First-principles data

Compound; Symmetry; Case; Functional; Remark; Result
PdCoO₂ delafossite; -; -; rMGGAC; -; density of states within about 0.4 eV of the Fermi level 0.165 states/eV per atom
PtCu₆Zn; P4/mmm, no. 123; neutral platinum on the copper site (Pt_Cu) (site 1 of 2), 32 atoms per supercell; HSE06; -; density of states within about 0.4 eV of the Fermi level 0.216 states/eV per atom
IrB; P6̄m2, no. 187; (112̄0) slab, 13.6 Å slab; SOGGA; -; surface energy 2.74 J/m2
K₂Na₂HgAs₂; R3̄m, no. 166; (112̄0) slab, 5.3 Å slab; MS0; doubtful: it includes the strain energy of another functional's geometry; surface energy 0.23 J/m2